When Ru(dmbd)(CO) adsorbed on Al/Ru-terminated RuAl(110) (dmbd: 2,3-dimethylbutadiene) is calculated with RPBE//rev-vdW-DF2 (remark: the same calculation in rev-vdW-DF2 missed its lab check), the formation energy (against Ru(s), CH4(g), H2O(g) and H2(g)) is 7.82 eV.
We ran r²SCAN+rVV10//rev-vdW-DF2 on ring adsorbate cyclo[C(CH3)CH(Si)CHCHCH] on ScSi(010) (Sc/Si-terminated, c < a < b) (remark: the same calculation in rev-vdW-DF2 missed its lab check; some starts fell apart, so it may be short-lived) and found that its formation energy (against CH4(g), SiH4(g) and H2(g)) is 6.00 eV.
When interstitial H near the Al2O3/In0.5Ga0.5As(110) interface (0.2 Å into the amorphous Al2O3 from interface 2, the lower (110) face of In0.5Ga0.5As against Al2O3, bonded to 1 As at charge +1, bonded to 1 Al + 1 Ga at charge -1, Fermi level at the VBM of In0.5Ga0.5As, against H2 molecules) is calculated with DFT-HSE06 (remark: one site in one model; includes a wider rearrangement of the stack; not checked against measurements), the formation energy (charge -1) is 0.79 eV.
When CH3CHCH/Ti5Si3(0001) with mixed Si/Ti termination is calculated with r²SCAN+rVV10//rev-vdW-DF2 (remark: the same calculation in rev-vdW-DF2 missed its lab check; run without spin, with rev-vdW-DF2's change with spin added; the program warned about an electronic state; some starts fell apart, so it may be short-lived), the formation energy (against CH4(g) and H2(g)) is 1.40 eV.
We ran optB88-vdW//rev-vdW-DF2 on atomic O adsorbed on Al-terminated γ-TiAl(110) precovered with 17.5 Al per nm² (1.37 nm² cell) (remark: the same calculation in rev-vdW-DF2 missed its lab check on clean surfaces) and found that its formation energy (against H2O(g) and H2(g)) is -2.05 eV and its change in adsorption energy from the clean surface (positive if weaker) is 0.18 eV.
When a substitutional fluorine impurity (F_O) in amorphous In-Ga-Zn-O of composition In:Ga:Zn = 2:3:1 (at an O site originally bonded to Ga at 1.86 Å, Ga at 2.06 Å, In at 2.20 Å, In at 2.23 Å, Fermi level at the conduction band minimum, against ½F2 and ½O2) is calculated with DFT-HSE06 (remark: a learned potential made the glass; not checked against measurements; one site in one model), the formation energy (charge +1) is -0.02 eV.
When CH2CH2OH adsorbed on Ru(0001) precovered with p-cymene at 0.6 molecules per nm² (1.59 nm² cell, cymene: p-cymene) is calculated with optB88-vdW//rev-vdW-DF2 (remark: the same calculation in rev-vdW-DF2 missed its lab check on clean surfaces), the formation energy (against CH4(g), H2O(g) and H2(g)) is 1.33 eV.
We ran rev-vdW-DF2 on a SiHCl2 adsorbate on Si-terminated NbSi2(10-12) bearing 16.3 F atoms nm⁻² (1.53 nm² cell) (remark: this method missed its lab check on clean surfaces; the surface itself rearranges; the layer rearranges into a higher form than its reference, and a lower one may exist; an adsorbed state may be short-lived; the layer has a lower arrangement that the search missed; may include a further rebuilding of the surface) and found that its formation energy (against HCl(g), SiH4(g) and H2(g)) is -0.67 eV and its change in adsorption energy from the clean surface (positive if weaker) is 1.81 eV.